DFT results

crystal	space group	system	theory	remark	result
Ga2CuLiSe4	I-4	-	r2SCAN	-	density 4.87 g/cm³; energy above competing phases 5 meV/atom; cohesive energy 3.47 eV/atom
WTa3Ti2	P-1	-	r2SCAN	-	energy of formation -0.01 eV/atom
CeSrO3	R-3	-	r2SCAN	-	volume 16.8 Å³/atom
GaGeO3	C2/c	(11-1) surface	r2SCAN	-	surface energy 0.20 J/m2
TaTiSe	P4/nmm	-	vdW-DF-cx	-	volume 18.2 Å³/atom
L21 InHfPd2	-	-	r2SCAN+rVV10	-	energy of formation -0.75 eV/atom
Zr2MgO5	Cmcm	-	r2SCAN	-	volume 13.5 Å³/atom
Ag3Pd2Y3	P-62m	-	r2SCAN+rVV10	-	net moment 0.00 μB/atom
Pa15SbN16	Im-3m	-	PBEsol	-	net moment 0.00 μB/atom
GaInZnO4	Cm	-	r2SCAN	-	volume 11.7 Å³/atom
Ga15Ir24La8As	Cmm2	-	r2SCAN	-	density 13.41 g/cm³; energy above competing phases 0 meV/atom; cohesive energy 5.92 eV/atom; states at Fermi level 0.53 per eV per atom
In2Hf6N	Fm-3m	(111) surface	r2SCAN	on (111), next to Hf	barrier to splitting adsorbed H2 in r2SCAN 0.02 eV; energy of H2's fragments side by side in r2SCAN -2.56 eV
Ni4Ca3Ge4	I-43m	(321) surface, spin-paired calculation	r2SCAN	-	surface energy 1.24 J/m2
ζ-Ta4C3	-	-	r2SCAN	-	density 14.68 g/cm³; cohesive energy 8.52 eV/atom; states at Fermi level 0.20 per eV per atom
CaSrSi3	Cmcm	-	LDA	-	theoretical band gap 0.00 eV
Ga3Pt4Y2	Cmce	(101) surface	r2SCAN	-	work function 4.27 eV